Relaxed structures from a DFT study of Er on Zn's site in MgZnSe2 (P-4m2)

They can include metastable forms and reference structures, such as a clean host or a free molecule. Learned potentials proposed many of the starting structures, and made any amorphous part.

A periodic cell (ErMg12Se24Zn11, net moment 1 μB), relaxed in DD-RSH-CAM with forces of up to 0.15 eV/Å left:
48
Lattice="-4.0806 -8.1612 -5.8158 4.0806 -8.1612 5.8158 -8.1612 4.0806 5.8158" pbc="T T T"
Mg -4.079 -8.192 -5.769
Zn -2.094 -10.356 -2.978
Zn -6.131 -6.121 -2.922
Se -6.091 -4.07 -1.558
Se -6.134 -8.153 -1.506
Se -2.02 -12.258 -1.445
Se -2.174 -8.443 -1.423
Se -2.169 -3.766 -1.425
Mg -8.138 -4.16 -0.1
Mg -0.069 -4.249 -0.076
Mg -4.083 -12.237 0.017
Mg 0.012 -12.179 0.04
Mg -4.174 -8.206 0.09
Mg -4.172 -4.015 0.092
Se -7.941 -2.054 1.301
Se -0.015 -10.058 1.416
Se -0.01 -2.137 1.442
Se 0.013 -14.27 1.518
Se -8.166 -6.121 1.506
Se -4.07 -6.112 1.51
Se -4.111 -10.235 1.573
Se 0.018 -6.092 1.639
Se -4.064 -1.993 1.577
Zn 1.972 -10.014 2.83
Zn -6.156 -10.226 2.938
Zn -2.003 -10.166 2.874
Zn -6.122 -6.135 2.908
Zn -1.985 -2.032 2.91
Zn -2.044 -6.076 2.953
Zn 2.071 -6.103 2.976
Zn -6.086 -2.035 2.988
Er -9.921 -2.034 3.133
Se -6.152 -12.259 4.323
Se -6.14 -8.167 4.311
Se -2.011 -8.14 4.293
Se -6.115 -4.109 4.31
Se -2.047 -4.046 4.347
Se -6.138 0.027 4.322
Se 2.051 -8.113 4.364
Mg -4.061 -8.098 5.736
Mg -8.219 -3.839 5.714
Mg -0.004 -8.16 5.836
Mg -4.093 -4.075 5.832
Mg -4.097 -0.003 5.817
Se -4.103 -6.126 7.323
Se -0.016 -6.113 7.332
Se -4.095 -2.035 7.332
Zn -2.058 -6.121 8.724
